MgLa2Al7 in P-4m2 / optB88-vdW / density of states within about 0.4 eV of the Fermi level 0.440 states/eV per atom
B2 IrAl in Pm-3m, Sb substituting for Al, 1 in 16 / hybrid DFT (HSE06) / density of states within about 0.4 eV of the Fermi level 0.446 states/eV per atom